crystal & symmetry & system & method & remark & result \\
\hline
cubic In2O3 & - & carbon-on-oxygen substitution adjacent to a germanium-on-indium substitution (CO–GeIn) & hybrid DFT (HSE06) & the host may rearrange around C_O–Ge_In(+5); C_O–Ge_In(+5) may not be converged & (5+/3+) defect level above the top of the valence band 1.55 eV; (5+/3+) defect level below the bottom of the conduction band 1.05 eV \\
CaMgSe2 & R-3m, rhombohedral & vacant calcium site (VCa) & r²SCAN with HSE06 band edges & - & 0–0 transition energy for electron capture starting from charge state -1 2.81 eV \\
Ge3O4 & P42/mbc & (100) surface, ending in Ge (out of GeO2) over 2 O (out of GeO2) and Ge & DFT (r2SCAN) & - & γ_surf 0.30 J m-2 \\
BaMg2Sb2 & P-3m1, trigonal & lithium-on-magnesium substitution (LiMg) & hybrid DFT (HSE06) & - & (0/-) defect level above the top of the valence band 0.03 eV; (0/-) defect level below the bottom of the conduction band 1.33 eV \\